Simulation summary

CaBi2O(BO3)2 (Pnma) | r2SCAN+rVV10 | shear modulus: 34 GPa | E: 86 GPa
Na₂ScInS₄ (P2/m) | r2SCAN | shear modulus: 34 GPa | E: 85 GPa
AcNiC₂ (P4/nmm) | r2SCAN | shear modulus: 33 GPa | E: 92 GPa
TlScS₂ (R3̄m) | r2SCAN+rVV10 | shear modulus: 34.2 GPa | E: 86 GPa